DFT results

| Crystal | System | Method | Remark | Antimony-121 hyperfine interaction tensor eigenvalue of least magnitude [MHz] | ¹²¹Sb HFC tensor principal value (intermediate in magnitude) [MHz] | Largest-magnitude principal value of the ¹²¹Sb hyperfine tensor [MHz] |
|---|---|---|---|---|---|---|
| β-gallium oxide | antimony replacing gallium (SbGa), charge +1, spin 1/2, on the Ga site with 6 O at a mean 2.00 Å, about Cs symmetry, nucleus: Sb with 6 O at 2.05 to 2.17 Å, part of the defect and with the most spin | HSE | this charge is never the stable one; the isotropic part lacks core polarization | 16950 | 16959 | 16980 |